Simulation summary

Task: estimate the rev-vdW-DF2 on r2SCAN+rVV10 geometries result for one F atom on free-standing monolayer 1H-MoS₂ with two S vacancies, one in each face and as close as they can be (remark: r2SCAN+rVV10 missed the one such barrier measured; bonds of the sheet break open; partly strain, at r2SCAN+rVV10's lattice constant).
Answer: transition-state energy for permeation relative to the free atom -2.28 eV, energy relative to ½ F₂ at the transition state for passing through -1.10 eV and relative energy of the penetration transition state, pristine-sheet adatom reference -0.55 eV